Simulation summary

## magnesium zinc oxide MgZnO2 (No. 26), Fe at the Zn position, alloy with ordered site occupancies
DFT-r2SCAN results
nearest-neighbour distance dNN of Fe (neighbour: O), charge 0: 1.99 Å
Fe off-site displacement, q = 0: 0.05 Å

## hafnium zirconium oxide HfZrO4 (No. 2), Fe at the Hf position, alloy with ordered site occupancies
DFT-HSE06 results
nearest-neighbour distance dNN of Fe (neighbour: O), charge -2: 2.08 Å
Fe off-site displacement, q = -2: 0.08 Å

## Pb2ZrTiO6 (R3m), Fe on Ti's site
DFT-HSE06 results
nearest-neighbour distance dNN of Fe (neighbour: O), charge +1: 1.78 Å
Fe off-site displacement, q = +1: 0.11 Å
nearest-neighbour distance dNN of Fe (neighbour: O), charge -1: 1.95 Å
Fe off-site displacement, q = -1: 0.03 Å
nearest-neighbour distance dNN of Fe (neighbour: O), charge -4: 1.99 Å
Fe off-site displacement, q = -4: 0.08 Å

## alpha-quartz GeO2, Fe interstitial defect
DFT-r2SCAN results
nearest-neighbour distance dNN of Fe (neighbour: O), charge +3: 1.99 Å
nearest-neighbour distance dNN of Fe (neighbour: O), charge +2: 1.98 Å
nearest-neighbour distance dNN of Fe (neighbour: O), charge +1: 2.01 Å

## B-Ta2O5, Fe at the Ta position
DFT-HSE06 results
nearest-neighbour distance dNN of Fe (neighbour: O), charge -3: 1.96 Å
Fe off-site displacement, q = -3: 0.05 Å